Computed values

According to rev-vdW-DF2, CrPCl [P3m1] has a mass density of 3.465 g/cc, a mean nearest-neighbour (NN) spacing of 2.354 Å, an a-axis length of 3.451 Å, a lattice parameter c of 5.502 Å and a mean P-site bond distance (CN = 3) of 2.260 Å.